First-principles data

- aminated monoclinic HfO2(001), with 3.8 bridging NH2 and 3.8 bridging OH per nm², etch step *Hf + *NH2 + HCl(g) → *Hf-Cl + NH3(g) (HCl turning NH2 into NH3), 1.06 nm² cell: r²SCAN+rVV10 (remark: not checked against measurements; a better way to the gas may need less; the surface is metastable, as it has a lower form) desorption energy (E_des) of the gas-phase product 1.24 eV
- N_O in amorphous In-Ga-Zn-O (In:Ga:Zn = 5:1:6), charge +1, as N bonded to an O, with O bonded to Zn at 2.02 Å, Zn at 2.11 Å, Zn at 2.15 Å, and N bonded to Zn at 1.98 Å, In at 2.12 Å, In at 2.17 Å: r²SCAN (remark: a learned potential made the glass) O–N bond distance 1.506 angstrom, highest local vibrational mode frequency of the defect (harmonic, frozen host) 786 cm⁻¹, net charge on that O (Bader partitioning) -0.88 e, net charge on that N (Bader partitioning) -0.86 e
- an isolated pair of neutral Ar and I atoms, lowest electronic state found: scalar-relativistic r²SCAN highest occupied one-electron energy level at an internuclear separation of 2 Å -3.94 eV, highest occupied one-electron energy level at an internuclear separation of 2.2 Å -5.15 eV, highest occupied one-electron energy level at an internuclear separation of 2.4 Å -6.15 eV, highest occupied one-electron energy level at an internuclear separation of 2.6 Å -6.63 eV, highest occupied one-electron energy level at an internuclear separation of 2.8 Å -6.73 eV, highest occupied one-electron energy level at an internuclear separation of 3 Å -6.81 eV
- gaseous Mo(tBu)F5, name: (tert-butyl)pentafluoromolybdenum: PBE0-D3(BJ)//ωB97X-D3(BJ) (remark: not checked against measurements) first vertical ionization energy 10.10 eV, adiabatic ionization potential (cation consists of loosely bound fragments) 7.26 eV, vertical electron affinity EA_v 2.78 eV, electron affinity E(optimized neutral) − E(optimized anion) 3.31 eV, vertical detachment energy of the anion 3.75 eV
- amorphous SiO2 with 4.1 OH per nm², O atom (in a molecule with no bond to the surface; bonded to H and C; donating an H bond to O) of intact adsorbed acetic acid, coverage 0.69 per nm²: r²SCAN+rVV10 (remark: one small patch, and a learned potential made the glass; the surface is metastable, as it has a lower form) d(O–H) 0.99 angstrom, d(O–C) 1.32 angstrom, H···O distance as donor D in D–H···O 1.81 angstrom, z coordinate relative to the highest non-hydrogen atom of the slab without adsorbate -0.6 angstrom
- Ru(CO) on CO/Ru(0001) at a precoverage of 9.8 CO/nm², cell cross-section 1.02 nm^2: optB88-vdW//rev-vdW-DF2 (remark: the same calculation in rev-vdW-DF2 missed its lab check on clean surfaces; an adsorbed state may be short-lived) formation energy ΔEf with respect to solid ruthenium and gaseous CH₄, H₂O and H₂ 3.11 eV, coverage-induced change in adsorption energy from the clean surface (positive if weaker) 0.99 eV
- rutile SnO₂, F-vacancy pair (F(O)–V(Sn)), charge -2, spin 1/2, about C1 symmetry, nucleus: Sn with 6 O at 2.06 to 2.08 Å, 3.57 Å from the atom with the most spin: PBEsol on HSE06 geometries atomic spin population (Voronoi partitioning) -0.001 electrons
- wurtzite AlN with La on 4.17% of the cation sites, stress-free, one quasi-random Al46La2N48 cell, single domain: r²SCAN+rVV10 (remark: not checked against measurements) e33 1.55 C m⁻², e31 -0.58 C m⁻², e15 -0.42 C m⁻², e31,eff of a substrate-clamped thin film -1.05 C m⁻²
- the reaction SiFI3* → SiFI2* + I* on Si-terminated tetragonal MoSi2(112): rev-vdW-DF2 (remark: this method missed its lab check) ETS − E(gas-phase reactant) -1.83 eV
- gas-phase dissociation Si(OMe)3(O2CH)⁻ → Si(OMe)3 + O2CH⁻: ωB97M-V//ωB97X-D3(BJ) (remark: not checked against measurements; the ion is at best metastable) fragmentation energy at 0 K 1.75 eV
- single Sn atom adsorbed on the pristine β-Mo₂N(001) surface, non-reacted adsorption configuration: r²SCAN+rVV10 (remark: this method missed its lab check; the slab's magnetism may be an artefact) single-atom adsorption strength relative to the gas-phase atom (higher = more strongly bound) 4.50 eV
- the intermediate in the aqueous cleavage of the Si-O bond of Si(CH3)2-O in the ring Si(CH3)2O(SiH2O)2 (a cluster model of a low-k organosilicate) by OH⁻, 3 further explicit waters, etchant at 1 mol/L, associative path; at this point: adduct: ωB97M-V/SMD//B3LYP-D4 Si-O WBO (bond to leaving group) 0.48, IAO charge on the central Si atom 1.65 e, leaving O atom charge (IAO) -1.04 e
- bare TiN(100), tricarbonyl(trimethylenemethane)ruthenium adsorbed on a full inhibitor layer of butylphosphonic acid (bound by BuPO3H2 → PC4H10O3* + ½ H2; 5.6 per nm²), 1.78 nm² cell, gas at 10 Pa: transition-state theory on r²SCAN+rVV10 (remark: not checked against measurements; its electronic state is in doubt; with estimated vibrations) log10(θ) at adsorption-desorption equilibrium for the intact molecule, 250 °C, reactions ignored -11.0
- non-crystalline In–Ga–Zn oxide with [In]:[Ga]:[Zn] = 1:1:2, O atom (bonded to 1 Ga and 3 Zn; 3.21 Å from the defect) at an O vacancy holding two H (charge +2; as one H on metal and a hydroxyl; the missing O was bonded to 3 In and 1 Zn; nearest metals Zn at 1.9 Å, In at 2.0 Å, In at 2.3 Å, In at 2.9 Å and Zn at 3.7 Å): HSE06 on r²SCAN geometries (remark: such values missed their lab check; a learned potential made the glass; the sign means little, as η is near 1) C_Q (e²qQ/h) of ¹⁷O -2.30 MHz
- amorphous InGaZnO4 (cooled at 3 K/ps), O atom (bonded to 2 In, 1 Ga and 1 Zn; 3.91 Å from the defect) at an O vacancy (charge 0; the missing O was bonded to 1 In, 1 Ga and 2 Zn; nearest metals Zn at 1.4 Å, Zn at 1.7 Å, In at 2.3 Å, Ga at 2.7 Å and Ga at 3.1 Å): r²SCAN (remark: such values missed their lab check; a learned potential made the glass; includes a lasting rearrangement of the glass) C_Q (e²qQ/h) of ¹⁷O -1.79 MHz, asymmetry parameter of the nuclear quadrupole interaction 0.17
- ZrN in Fm-3m, Mo migration by the vacancy mechanism, on Zr's site, paired with a vacancy of Zr: PBEsol on r²SCAN geometries (remark: not checked against measurements; activation energies built on it missed their lab check) Em (3D) 4.12 eV, E_saddle,max (solute hops) − E_min (solute–vacancy pair) 4.12 eV